{"compound": "InGaZnO4 in a low-density amorphous state at 5.24 g/cm³", "system": "O atom (bonded to 2 In and 1 Zn; 3.15 Å from the defect) at interstitial H (charge -1; as H on metal; nearest metals In at 1.9 Å, In at 2.1 Å, Ga at 3.1 Å, Zn at 3.3 Å and Zn at 3.5 Å)", "method": "DFT-r2SCAN", "remark": "not checked against measurements; a learned potential made the glass; usually not the lowest form at this charge; without the cell's charged background, about 0.2 eV higher per unit of positive charge; with the core hole its sign may differ", "O 1s BE shift (initial state only) vs. mean O BE of the defect-free film [eV]": -0.14, "O 1s binding energy shift in the initial-state approximation, relative to the same atom without the defect [eV]": -0.35}